At the PBEsol on HSE06 geometries level, a defect pair of a N atom occupying an O lattice site and an O vacancy defect (NO–VO) in ferroelectric orthorhombic hafnium(IV) oxide (charge 0, spin 1/2, on the O site with 3 Hf at a mean 2.10 Å and the O site with 4 Hf at a mean 2.18 Å, about C1 symmetry, nucleus: Hf with 6 O at 2.10 to 2.21 Å, with the most spin) (remark: hardly checked against measurements for such a metal; the electron may be partly the host's own; the orbital term is left out, and may be large; the isotropic part lacks core polarization) shows an isotropic component of the ¹⁷⁷Hf hyperfine tensor of 233 MHz and an axial part (A∥ − A_iso)/2 of the ¹⁷⁷Hf hyperfine tensor of 14.5 MHz.